First-principles data

rev-vdW-DF2 gives SiMe3F adsorbed on bare W(110) (0.88 intact molecules per nm²) a minimum F-W distance between adsorbate F and surface W of 2.35 Å.